First-principles data

| Compound | Space group | Case | Theory | Remark | Result |
|---|---|---|---|---|---|
| BaCaN₄ | C2, no. 5 | ε_biax = -3% in the (001) plane | PET-OMat-S (machine-learned potential) | without LO-TO splitting | top optical phonon 1600 cm-1 |
| ScTi | P3̄m1, no. 164 | 4/4 SL | DFT (PBEsol) | - | density of states within about 0.4 eV of the Fermi level 1.457 states/eV per atom; spin polarisation near the Fermi level -0.84 %; largest spin moment on one atom 0.302 μB |
| Sc₄Se₃STe₂ | C2, no. 5 | - | vdW-DF3-opt1 | - | energy of formation -1.66 eV/atom |
| Cu₂CdSiSeTe₃ | Cm, no. 8 | [100] axis strained uniaxially by -1% | HSE06 hybrid DFT | without LO-TO splitting | top optical phonon 388 cm-1 |
| BaCa3O4 | Cmmm | - | SCAN+rVV10 | - | volume 15.6 Å³/atom |
| HfZrB₄ | Pmma, no. 51 | 2/2 SL | DFT (PBEsol) | - | electron-phonon coupling constant λ 0.118; electrons' mean free path at 300 K 49.20 nm |
| Cu4SnPbTe6 | Cm | - | MS2 | doubtful: it includes the strain energy of another functional's geometry | energy of mixing from Cu2SnTe3 and Cu2PbTe3 in the Imm2 structure -1.385 meV/atom |
| Co4Al3Ge | P4/mmm | -3% biaxial strain in the (001) plane | DFT-LDA | - | net moment 0.00 μB/atom |
| Pb6HgTe7 | I4/mmm | - | HSE06 hybrid DFT | - | calculated band gap 0.32 eV |
| SrCaGe2Se4 | P2/m | -2.4% biaxial strain in the (001) plane | r²SCAN+rVV10 | - | volume 24.6 Å³/atom |
| InGaS₂Se | Cm, no. 8 | ε_biax = +2.25% in the (001) plane | HSE06 hybrid DFT | - | lowest optical phonon at the zone centre (negative if imaginary) 38.38 cm⁻¹ |
| SrSc2TiO6 | P-3m1 | - | HSE06 hybrid DFT | - | calculated band gap 3.24 eV |